Calculated properties

We ran DFT-r2SCAN on KBePaS4 (P21/m) and found that its b-axis hole effective mass is 0.23 mₑ, its m$_h$* (∥ a) is 1.1 mₑ and its hole effective mass perpendicular to the ab plane is 9.7 mₑ.
We ran r²SCAN+rVV10 on AuNaTe (P6$_3$/mmc) and found that its mean Bader atomic volume of sodium is 9.9 Å³, its mean Bader atomic volume of gold is 30.5 Å³ and its mean Bader atomic volume of tellurium is 36.7 Å³.
When Zn$_5$Pt$_2$Sc$_4$ (P2/m) is calculated with DFT-r2SCAN, the mean Bader atomic volume of scandium is 11.7 Å³, the mean Bader atomic volume of platinum is 24.1 Å³ and the mean Bader atomic volume of zinc is 20.9 Å³.
We ran DFT-r2SCAN on Mg2As2O5 (P-1) and found that its mean Bader atomic volume of magnesium is 4.9 Å³, its mean Bader atomic volume of arsenic is 16.9 Å³ and its mean Bader atomic volume of oxygen is 14.9 Å³.